Calculations on ZnFe2Mn (space group P4/mmm) with DFT (r2SCAN) yield a shear modulus of 63 GPa and a Young's modulus of 165 GPa.
With DFT (r2SCAN), we obtain for ZrNb4N6 (space group P6322) (no spin) a shear modulus of 179 GPa and a Young's modulus of 442 GPa.
With r2SCAN+U, we obtain for V2SrO5 (space group C2/c) a shear modulus of 38 GPa and a Young's modulus of 102 GPa.
Calculations on VAl2O4 (space group Imma) with r2SCAN+U yield a shear modulus of 111 GPa and a Young's modulus of 285 GPa.